Calculated properties

At the r2SCAN level, IrPdCuGa (space group F-43m) shows a CIE 1976 lightness of 78, an a* coordinate in CIELAB color space of 1, a CIELAB b* of -1 and a metric chroma C*<sub>ab</sub> of 1.
At the r2SCAN level, PtAg3 (space group Pm-3m) shows a CIE 1976 lightness of 81, an a* coordinate in CIELAB color space of 1, a CIELAB b* of 12 and a metric chroma C*<sub>ab</sub> of 12.
According to r²SCAN+rVV10, Th<sub>3</sub>Bi<sub>2</sub>N<sub>2</sub> (space group C2/m) has a CIE 1976 lightness of 71, an a* coordinate in CIELAB color space of 1, a CIELAB b* of -3 and a metric chroma C*<sub>ab</sub> of 3.
According to r2SCAN, Au<sub>4</sub>In<sub>3</sub>Ge (space group Pmm2) has a CIE 1976 lightness of 91, an a* coordinate in CIELAB color space of 0.00, a CIELAB b* of 1 and a metric chroma C*<sub>ab</sub> of 1.
According to r2SCAN, CrMnCoGe (space group F-43m) has a CIE 1976 lightness of 77, an a* coordinate in CIELAB color space of -8, a CIELAB b* of 3 and a metric chroma C*<sub>ab</sub> of 9.
At the r2SCAN level, Sc2MgBi (space group P4/mmm) shows a CIE 1976 lightness of 78, an a* coordinate in CIELAB color space of 0.00, a CIELAB b* of 2 and a metric chroma C*<sub>ab</sub> of 2.
According to r2SCAN, HfTaFe4 (space group F-43m) has a CIE 1976 lightness of 82, an a* coordinate in CIELAB color space of 0.00, a CIELAB b* of 2 and a metric chroma C*<sub>ab</sub> of 2.
At the r2SCAN level, YPdAuZn (space group R3m) shows a CIE 1976 lightness of 83, an a* coordinate in CIELAB color space of 1, a CIELAB b* of 18 and a metric chroma C*<sub>ab</sub> of 18.
At the r2SCAN level, W3Al (space group Cmmm) shows a CIE 1976 lightness of 80, an a* coordinate in CIELAB color space of -3, a CIELAB b* of 3 and a metric chroma C*<sub>ab</sub> of 4.
According to r²SCAN+rVV10, La6GeP2Te3 (space group C2/m) has a CIE 1976 lightness of 60, an a* coordinate in CIELAB color space of -4, a CIELAB b* of -7 and a metric chroma C*<sub>ab</sub> of 8.
At the r2SCAN level, Sr<sub>2</sub>MgAu<sub>2</sub>Zn (space group Ibam) shows a CIE 1976 lightness of 82, an a* coordinate in CIELAB color space of 0.00, a CIELAB b* of -5 and a metric chroma C*<sub>ab</sub> of 5.
According to r2SCAN, MgPd<sub>5</sub>Au<sub>2</sub> (space group Pbam) has a CIE 1976 lightness of 82, an a* coordinate in CIELAB color space of 1, a CIELAB b* of 5 and a metric chroma C*<sub>ab</sub> of 5.
According to r²SCAN+rVV10, ZnC (space group P-3m1) has a CIE 1976 lightness of 62, an a* coordinate in CIELAB color space of 24, a CIELAB b* of -11 and a metric chroma C*<sub>ab</sub> of 27.
According to r2SCAN, SrCrNiAs<sub>2</sub> (space group I-4m2) has a CIE 1976 lightness of 69, an a* coordinate in CIELAB color space of -2, a CIELAB b* of 2 and a metric chroma C*<sub>ab</sub> of 3.
At the r2SCAN level, Ca<sub>3</sub>Pt<sub>7</sub>Cu<sub>2</sub> (space group R-3m) shows a CIE 1976 lightness of 82, an a* coordinate in CIELAB color space of 0.00, a CIELAB b* of 6 and a metric chroma C*<sub>ab</sub> of 6.
According to r²SCAN+rVV10, InZrSe<sub>2</sub> (space group P-3m1) has a CIE 1976 lightness of 69, an a* coordinate in CIELAB color space of -8, a CIELAB b* of 6 and a metric chroma C*<sub>ab</sub> of 10.